With PBE0@PBE, we obtain for a 2D slab of WSeTe (remark: doubtful) an electron affinity of 3.17 eV.
With SevenNet-0 (machine-learned potential), we obtain for GeSi13 (space group R3m) a bulk modulus of 93 GPa.
Calculations on a neutral N vacancy in tungsten titanium nitride WTiN2 (space group P-3m1) (36-atom simulation cell) with PBE yield a density of states within about 0.4 eV of the Fermi level of 0.358 states/eV per atom.
Calculations on the indium gallium aluminum oxide In2GaAlO6 (space group R-3) with PBEsol yield a static dielectric constant of 23.3.
With PBE, we obtain for the (100) facet of CoPd intermetallic (space group C2/m) (17.4 Å thick film) a work function of 4.88 eV.
With PBE, we obtain for the (100) facet of ordered Cd0.5Zn0.5Te (space group Pmn2_1) (9.0 Å thick film) an electron affinity of 3.67 eV.
Calculations on S substituting for P in Ga2PAs (space group P3m1) (1 in 9) with PBE (remark: doubtful) yield a substitution energy of 0.29 eV.
With PBE, we obtain for AlIn2AsN2 (space group Cm) a density of 5.702 g/cm³, a mean distance to the nearest neighbour of 2.148 Å, a lattice constant a of 19.58 Å, a lattice constant b of 3.489 Å, a lattice constant c of 6.134 Å and a β of the conventional cell of 91.99 °.
Calculations on the (10-10) facet of lithium thiogallate (space group P-3m1) (15.3 Å thick film) with HSE06@PBE yield an ionization energy of 6.86 eV.
Calculations on a 2D slab of PbGeS3 (space group P2_1/c) (number of layers: 2) with HSE06@PBE yield an electron affinity of 3.71 eV.
Calculations on the (0001) surface of A-type Y2O3 (space group P-3m1) (17.7 Å film) with HSE06@PBE yield an electron affinity of 1.71 eV. In experiments on Y2O3 (Ia-3), the electron affinity is 1.84 eV.
With PBE, we obtain for a neutral Ag vacancy in AgAl intermetallic (space group R-3m) (32-atom simulation cell) a mean outward shift of the defect site's first shell of neighbours of -0.041 Å and a largest shift of a host atom of 0.050 Å.
Calculations on the (11-20) facet of Li4PCl (space group R-3m) (10.5 Å thick film) with PBE yield an ionization energy of 4.04 eV.
With PBEsol, we obtain for a neutral Cr-on-Mn antisite in MnCr2S4 (space group Fd-3m) (28-atom cell) a net spin moment of the cell of 5 μB and a largest spin moment on one atom of 3.873 μB.
With RPBE, we obtain for H2Zn4AsPO10 (space group P1) (remark: doubtful: it includes the strain energy of another functional's geometry) an energy of mixing from HZn2PO5 and HZn2AsO5 in the P-1 structure of 2.451 meV/atom.
Calculations on Ti substituting for V in VNiSi (space group F-43m) (1 in 8) with PBE yield a lattice constant a of 5.493 Å, a mean distance from the doped site to its 4 nearest neighbours of 2.382 Å and a change in volume per atom of 0.650 %.
With r2SCAN, we obtain for a Mg atom occupying a Si lattice site (site 4 of 4) in ordered Ge0.2Si0.8 (space group R-3m) (4.17% Mg doping) (remark: doubtful: the moment doesn't fit the electron count, so bands are partly filled on this k-mesh) a net spin moment of the cell of 0.868 μB and a largest spin moment on one atom of 0.057 μB.
Calculations on ordered GeTe0.5S0.5 (space group P4/mmm) with RPBE yield a volume of 24.6 Å³ per atom.
With HSE06, we obtain for the (11-20) facet of AlInAsSb (space group P3m1) (6.5 Å thick film) an ionization energy of 5.46 eV.
With PBEsol, we obtain for a P atom occupying a C lattice site (site 1 of 5) in 15R-silicon carbide (1 out of 20) (remark: doubtful) a substitution energy of 2.41 eV.
With PET-OMat-S (machine-learned potential), we obtain for the (11-20) facet of ZnHg4SeTe4 (space group R3m) (4.5 Å thick film) a surface energy of 0.08 J/m².
With r2SCAN+rVV10, we obtain for the (10-10) facet of LaNiZn intermetallic (space group P-62m) (6.2 Å thick film) a density of states within about 0.2 eV of the Fermi level of 0.858 states/eV per atom.
Calculations on copper with PBE+U yield a density of states within about 0.4 eV of the Fermi level of 0.200 states/eV per atom.
Calculations on a B atom occupying a C lattice site (site 1 of 2) in hafnium tantalum carbide HfTa2C3 (space group Immm) (in-plane biaxial strain of -1.5%, (001) orientation (pseudocubic {110}), 1-in-15 substitution) with PET-OMat-S (machine-learned potential) yield a substitution energy of 0.47 eV.